Computed values

## Ag2ClBr (R-3m), (11-20) surface, 7.9 Å film
PBE+D3(BJ) results
theoretical E_g: 1.29 eV

## SiO2, (0001) surface slab, approx. thickness 9 Å, Se instead of the outermost O
GGA-PBE results
theoretical E_g: 2.38 eV